First-principles data

r2SCAN+U gives KCr2TiO8 [C2/m] a mean atomic volume of 15.4 Å³/atom.
r2SCAN gives FrF5 [C2/c] a formation energy of -0.99 eV/atom.
HSE06 predicts that CuFeI2Cl2 [P1] has a magnitude of the largest Fe magnetic moment within atomic spheres of 3.82 μ_B, a magnitude of the largest Cl magnetic moment within atomic spheres of 0.12 μ_B and a magnitude of the largest I magnetic moment within atomic spheres of 0.12 μ_B.
r2SCAN+rVV10 gives C14H18Cl2N2Pd [P-1] a per-atom electron population of the occupied N(2p) states of 3.6, a centre of gravity of the occupied N 2p states with respect to the top of the valence band of -5.26 eV, a per-atom electron population of the occupied H(1s) states of 0.7, a centre of gravity of the occupied H 1s states with respect to the top of the valence band of -5.21 eV, a per-atom electron population of the occupied Pd(4d) states of 8.7 and a centre of gravity of the occupied Pd 4d states with respect to the top of the valence band of -1.41 eV.